Crystal, Space group, Case, Theory, Remark, Result
amorphous In2O3, -, "O atom (bonded to 3 In; 3.01 Å from the defect) at an O vacancy (charge 0; the missing O was bonded to 4 In; nearest metals In at 1.6 Å, In at 2.1 Å, In at 2.1 Å and In at 2.7 Å)", LAK on r²SCAN geometries, such values missed their lab check; a learned potential made the glass; it may ionize in a larger cell, quadrupole coupling C_Q of ¹⁷O 3.53 MHz
bare NiAl(110), -, "C atom (bonded to 3 H and C) of intact adsorbed HNEtMe, coverage 1.08 per nm²", r²SCAN on r²SCAN+rVV10 geometries, -, Bader charge of C (ground state) 0.01 e
"W substituting for Ga, with H added, near the a-SiO2/a-InGaZnO4 interface", -, 2.7 Å into the amorphous InGaZnO4 from interface 1, HSE, one site in one model; one charge is only metastable; the glass itself may hold the carrier; the passivant doesn't stay bonded at the defect; includes a wider rearrangement of the stack; an unsure charge correction; its depth differs with its charge; this method missed its lab check, transition level above valence band of amorphous InGaZnO4 (+4/+2) 3.25 eV; transition level above valence band of amorphous InGaZnO4 (+4/+1) 3.09 eV
a free-standing (100) film of 8 cation layers cut from α-PbO2-type (Pbcn) SnO2, -, "indexed on a 4.7 × 5.7 × 5.2 Å cell, bare", r²SCAN+rVV10, not checked against measurements; the k-mesh can miss a band edge, "electron affinity (from the bulk band edge, mean of both faces) 6.80 eV"
parallel bilayer of PtS2 on HfS2 midway between AbC AbC and AbC BcA stacking, -, "sites lettered from the bottom, anions in capitals, strained to a common lattice", r²SCAN+rVV10, not checked against measurements, energy relative to AbC AbC stacking 26.40 meV per unit cell; interlayer spacing between the facing atomic planes 3.130 Å; electrostatic potential step (vacuum above minus below) -30.4 mV
gaseous (dimethylamino)trimethylsilane (SiMe3(NMe2)), -, "Si atom (bonded to N and 3 C), isolated molecule", r²SCAN on r²SCAN+rVV10 geometries, -, "Bader charge of Si (ground state) 2.87 e; Bader charge of Si (with the core hole, counting its charge) 2.15 e"
otherwise H-covered Si(110), -, "band of the Si-P stretch of PH2 bonded to Si (mixed with the motion of the slab's own bonds; one mode per cell) at the reacting site after the step PH3(g) → PH2* + H* (at two bonded surface atoms (bare Si and bare Si)), 1.3 nm² cell", r²SCAN+rVV10, "not checked against measurements; this method's intensities are noisy on Si and Ge, and weak ones by twofold or more; the product may have lower forms", "infrared intensity (per cell, field normal to the surface) 1.4 km/mol"
InGaZnO4 in a low-density amorphous state at 5.53 g/cm³, -, "O atom (bonded to 1 In, 1 Ga and 2 Zn; 2.64 Å from the defect) at an O vacancy holding two H (charge +2; as one H on metal and a hydroxyl; the missing O was bonded to 2 In and 1 Zn; nearest metals In at 2.1 Å, In at 2.1 Å, Zn at 2.6 Å, Zn at 3.6 Å and Zn at 3.6 Å)", HSE06 on r²SCAN geometries, such values missed their lab check; a learned potential made the glass, quadrupole coupling C_Q of ¹⁷O 2.54 MHz
gas-phase reaction Si(CH3)2(N(CH3)2)2 + cyclo[OSiH2OSiH2OSiH2] → Si(CH3)2(N(CH3)2)(OSiH2OSiH2OSiH2N(CH3)2), -, second reactant: a molecular model of a siloxane ring of three Si; surface modeled: silica, transition-state theory with Eckart tunneling on PW6B95-D3(BJ)//ωB97X-D3(BJ), not checked against measurements, "log10 of the rate constant in cm³ molecule⁻¹ s⁻¹ (100 °C, high-pressure limit) -25.3; log10 of the rate constant in cm³ molecule⁻¹ s⁻¹ (200 °C, high-pressure limit) -23.6; log10 of the rate constant in cm³ molecule⁻¹ s⁻¹ (300 °C, high-pressure limit) -22.5; log10 of the rate constant in cm³ molecule⁻¹ s⁻¹ (400 °C, high-pressure limit) -21.7"
cubic Cu, #225, "unsupported (100) film with a thickness of 0.18 nm, made, 1 atomic layer", PBEsol on rescaled r²SCAN geometries, not checked against measurements, excess energy over the bulk crystal (0 K) 1.424 eV/atom; excess energy per nominal surface area (0 K) 1.80 J/m²
"monoclinic ZrO2 of space group P21/c doped with Al (12.5% of cation sites) and Ge (6.25% of cation sites), compensated by vacancies on 3.12% of O sites", -, "stress-free, one quasi-random Zr26Al4Ge2O62 cell", HSE06 on r²SCAN+rVV10 geometries, not checked against measurements; the polar phase is strongly distorted, energy relative to the polar Pca21 phase -97.6 meV per formula unit
"hydroxylated m-HfO2(-111) surface (OH coverage: 2.3 nm⁻² terminal, 2.3 nm⁻² bridging)", -, "band of the bend of OH bonded to two Hf (the 3rd highest in wavenumber of 5 such; one mode per cell) at the reacting site after the step O-H* + HfI4 → O-HfI3* + HI, 1.3 nm² cell", r²SCAN+rVV10, not checked against measurements; the product may have lower forms, "infrared intensity (per cell, field normal to the surface) 4.4 km/mol"
the gas-phase dissociative ionization e⁻ + RhOBr → RhBr + O⁺ + 2 e⁻, -, -, B2GP-PLYP-D3(BJ)//ωB97X-D3(BJ), not checked against measurements, thermochemical threshold energy at 0 K 17.69 eV
perovskite BaZrO3, -, "(111) film at +2% biaxial strain, space group R-3c, pseudocubic axes a ≤ b ≤ c", r²SCAN+rVV10, not checked against measurements, lattice constant a 4.231 Å; lattice constant b 4.231 Å; lattice constant c 4.231 Å; volume per formula unit 75.69 Å³; mean bond angle at the anions that join octahedra 176.8 degrees; largest deviation of a cell angle from 90° 1.3 degrees
Mo(110) with one threefold-site O atom per two top-layer Mo atoms (2×1 periodicity), -, "C atom (bonded to 3 H and C) of intact adsorbed BuNH2, coverage 0.89 per nm²", RPBE ΔSCF on r²SCAN+rVV10 geometries, not checked against measurements; the hole is probably overscreened in this small cell, "core-level C 1s binding-energy shift (relative to C bonded to 3 H and C in gaseous BuNH2, after adding the adsorbate-free surface's work function) -0.78 eV"
amorphous indium zinc oxide (2:1 In:Zn) with one O replaced by F, -, "at an O site originally bonded to In at 2.09 Å, In at 2.09 Å, In at 2.12 Å", HISS, a learned potential made the glass; not checked against measurements; one site in one model, "reaction energy of filling the O vacancy (negative if favourable) (from ½F2, charge 0 when empty and +1 when filled, Fermi level at the conduction band minimum) -4.54 eV; reaction energy of filling the O vacancy (negative if favourable) (from ½F2, charge +2 when empty and +1 when filled, Fermi level at the conduction band minimum) -3.90 eV"
the reaction TiCpCl* → TiCl* + (Cp)* on Al-terminated Al3Ti(110), -, -, RPBE//rev-vdW-DF2, "only an estimate, as no saddle converged", activation barrier from the adsorbed reactant 1.52 eV
additional O atom in a-Ta50C25N25, -, "in one cell, at the most stable site, with nearby atoms Ta 2.06, Ta 2.07, Ta 2.20, Ta 2.29 Å away, without zero-point energy", PBEsol on rescaled r²SCAN geometries, not checked against measurements; a learned potential made the glass, "solution energy at the most stable site (per atom, from triplet O2 gas) -3.71 eV"
GeSi3, P-4m2, "interstitial Zn, an ordered alloy", DD-RSH-CAM, a further charge may be stable; a lower state may be missing; this method missed its lab check, lowest stable charge 0.00 e
"a 6-atom Ti cluster on a free monolayer of MoS2, with one top S in 16 missing", -, lowest flat-lying form, r²SCAN+rVV10, the flat form isn't level, shortest Ti-Ti distance within the cluster 2.46 Å; shortest distance to a surface S atom 2.28 Å; net Bader charge on the cluster 4.65 e; net Hirshfeld spin moment on the cluster 1.7 μB; adhesion energy against the free cluster frozen in this shape (positive if bound) 13.66 eV
an isolated pair of neutral F atoms, -, "lowest electronic state found, spin-unrestricted", scalar-relativistic r²SCAN, -, net number of unpaired spins (0.07 Å apart) 0.00; net number of unpaired spins (0.1 Å apart) 0.00; net number of unpaired spins (0.125 Å apart) 0.00; net number of unpaired spins (0.15 Å apart) 0.00; net number of unpaired spins (0.2 Å apart) 2; net number of unpaired spins (0.25 Å apart) 2
cubic Al, #225, "in shear on (001) along [110], other stresses relaxed", r²SCAN, -, strain energy (at 1.4% shear strain) 0.5 meV/atom; strain energy (at 3.5% shear strain) 2.9 meV/atom; strain energy (at 7% shear strain) 11.3 meV/atom; strain energy (at 10.5% shear strain) 25.2 meV/atom; strain energy (at 14% shear strain) 43.5 meV/atom; strain energy (at 17.5% shear strain) 65.2 meV/atom
bare (111)-oriented rhodium surface, -, "C atom (in C8H10O2Ru; bonded to O and Ru, and to Rh of the surface; one of 2 alike) of the adsorbed product of the step Ru(dmbd)(CO)3 → Ru(dmbd)(CO)2* + CO* (dmbd = 2,3-dimethylbutadiene), coverage 1.01 per nm²", r²SCAN on r²SCAN+rVV10 geometries, the product may have lower forms, "Bader charge of C (ground state) 0.87 e; Bader charge of C (with the core hole, counting its charge) 0.20 e; adsorbate's gain of Bader electrons with the core hole (which overstates the charge transfer) 1.00; range of the initial-state C 1s shifts over the like atoms (highest less lowest) 0.08 eV"
gaseous Ge2, -, name: digermanium, B2GP-PLYP-D3(BJ)//ωB97X-D3(BJ), not checked against measurements, vertical ionization energy 7.55 eV; adiabatic ionization energy 7.53 eV; vertical electron affinity 1.96 eV; adiabatic electron affinity 1.95 eV; anion vertical detachment energy 2.04 eV
the gas-phase dissociative electron attachment e⁻ + SiMe2(OSiMe3)2 → (CH3)3SiOSi(CH3)2OSi(CH2)(CH3)2 + H⁻, -, parent molecule: octamethyltrisiloxane, B2GP-PLYP-D3(BJ)//ωB97X-D3(BJ), not checked against measurements, thermochemical threshold energy at 0 K 3.71 eV
the aqueous cleavage of the Si-N bond of Si(NH2)3-NHSi(OH)3 (a cluster model of silicon nitride) by OH⁻, -, "3 further explicit waters, etchant at 1 mol/L, associative path", ωB97M-V/C-PCM//B3LYP-D4, this method missed its lab check, "Gibbs energy of the reactant complex relative to the separated reactants (25 °C) -4.6 kJ/mol; Gibbs energy of the first transition state relative to the separated reactants (Si-O forms and H transfer, 25 °C) 53.1 kJ/mol; Gibbs energy of the first intermediate relative to the separated reactants (adduct, 25 °C) 35.0 kJ/mol; Gibbs energy of the second intermediate relative to the separated reactants (adduct, 25 °C) -3.7 kJ/mol; Gibbs energy of the third transition state relative to the separated reactants (2 H transfers, 25 °C) 27.7 kJ/mol; Gibbs energy of the third intermediate relative to the separated reactants (adduct, 25 °C) 8.7 kJ/mol"
the reaction TiNF* → TiF* + N* on N/Ti-terminated TiN(100), -, -, harmonic transition-state theory on RPBE//rev-vdW-DF2, -, "log10 of the forward rate constant in s⁻¹ (200 °C) -21.1; log10 of the forward rate constant in s⁻¹ (300 °C) -15.2; log10 of the forward rate constant in s⁻¹ (400 °C) -11.1; log10 of the backward rate constant in s⁻¹ (300 °C, per site at unit coverages) 9.1"
the gas-phase ion-pair formation e⁻ + NiS → Ni⁺ + S⁻ + e⁻, -, -, PBE0-D3(BJ)//ωB97X-D3(BJ), not checked against measurements, thermochemical threshold energy at 0 K 9.11 eV
wurtzite ZnO, -, "substitutional As impurity at the Zn site (As_{Zn}), charge +2, spin 1/2, about C3v symmetry, nucleus: Zn with 4 O at 1.96 to 1.99 Å, 5.63 Å from the atom with the most spin, mean of 3 alike", r²SCAN on HSE06 geometries, "this charge is never the stable one; the sign means little, as η is near 1", quadrupole coupling eQVzz/h of ⁶⁷Zn -4.14 MHz
single-layer SnS with the SnS structure, -, "in a form with the cell's two metals shifted opposite ways, on the polar form's lattice", r²SCAN+rVV10, not checked against measurements, energy relative to the polar form 73.58 meV per 4-atom cell
gas-phase reaction Sc(Me-amd)Cp2 → Sc(CH3NC(CH3)NCH2)Cp2 + H, -, "Me-amd: N,N'-dimethylacetamidinate", RPBE//PBE0-D3(BJ), not checked against measurements, reaction enthalpy at 298 K 323.0 kJ/mol
the fifth intermediate in the aqueous cleavage of the Si-N bond of Si(NH2)3-N(SiH3)2 (a cluster model of silicon nitride) by water (helped by NH4⁺), -, "3 further explicit waters, etchant at 1 mol/L, associative path; at this point: adduct", B3LYP-D4/C-PCM, -, Si-N distance (bond to the leaving group) 1.957 Å